First-principles data

LAK on r²SCAN geometries predicts that a Zn atom (bonded to 4 O; 2.81 Å from the defect) at interstitial H (charge -1; as a hydroxyl; nearest metals Zn at 2.5 Å, Ga at 2.6 Å, In at 2.7 Å, Zn at 2.8 Å and Ga at 3.0 Å) in amorphous InGaZnO₄ with a low mass density of 5.53 g cm⁻³ (remark: such values missed their lab check; a learned potential made the glass; the structure isn't a minimum in HSE06; metals trap two of the electrons, and in HSE06 such forms are almost never as stable as charge +1; includes a lasting rearrangement of the glass) has a quadrupole coupling C_Q of ⁶⁷Zn of 27.2 MHz.